First-principles data

* interstitial O atom in the vicinity of the a-HfO2/a-InGa3Zn2O8 interface, interface 1, 1.1 Å into a-InGa3Zn2O8, charge +2: bonded to 1 Hf + 1 O, charge -2: bonded to 1 Ga + 1 Hf + 1 In: r2SCAN meta-GGA (remark: one site in one model; the glass itself may hold the carrier; the same calculation in HSE06 missed its lab check) +1/0 trap level above the valence band edge of amorphous InGa3Zn2O8 0.63 eV